Simulation summary

## amorphous In-Ga mixed oxide with a molar In-to-Ga ratio of 1:5, O atom (neighbours Ga at 1.85 Å (which has 5 O), Ga at 1.87 Å (5 O), Ga at 1.88 Å (3 O); 5.05 Å from the defect) at an O vacancy holding one H (charge 0; as H on metal; the missing O was bonded to 3 Ga; nearest metals Ga at 2.1 Å, Ga at 2.3 Å, Ga at 2.5 Å, Ga at 3.2 Å and In at 3.4 Å)
r²SCAN results
remark: not checked against measurements; a learned potential made the glass; this form is never the stable one in HSE06
oxygen-17 isotropic hyperfine coupling (HFC): -29.0 MHz
¹⁷O hyperfine principal value (smallest in magnitude): -18.2 MHz
intermediate-magnitude principal value of the ¹⁷O hyperfine tensor: -18.5 MHz
¹⁷O hyperfine tensor eigenvalue of greatest magnitude: -50.3 MHz